ordered Mg0.5Zn0.5O (space group P4/mmm, No. 123), at a pressure of 5 GPa
functional: PBEsol
volume: 9.3 Å³ per atom

SrSnP (space group P4/nmm, No. 129)
functional: r2SCAN
volume: 28.7 Å³ per atom

LaTlSSe (space group P-6m2, No. 187)
functional: SevenNet-l3i5 (machine-learned potential)
bulk modulus: 37 GPa

BaPbTi2O6 (space group Pmm2)
functional: optB88-vdW
remark: doubtful: it includes the strain energy of another functional's geometry
energy of formation: -3.12 eV per atom

BaCrF6 (space group R-3m, No. 166), at a pressure of 8 GPa
functional: r2SCAN
remark: doubtful: the run may have ended in a false, metastable or unconverged electronic or spin state
lowest optical phonon at the zone centre (negative if imaginary): -669.9 cm⁻¹

NaBC (space group P-6m2, No. 187)
functional: PBEsol
remark: without LO-TO splitting
top optical phonon: 1071 cm⁻¹

BaRh3Al2 (space group P6/mmm, No. 191), cell parameters taken from BaRh3Sn2
functional: HSE06
remark: doubtful: differences from other cells or methods may come from unequal k-meshes, smearings or other settings
density of states within about 0.2 eV of the Fermi level: 0.352 states/eV per atom

BaAg2HfSe3S (space group P1, No. 1)
functional: rev-vdW-DF2
remark: doubtful: the cells may differ in a second way, such as a distortion that only some of them made, so their differences needn't come from the stated change
energy of mixing from BaAg2HfSe4 and BaAg2HfS4 in the I222 structure: 1.903 meV/atom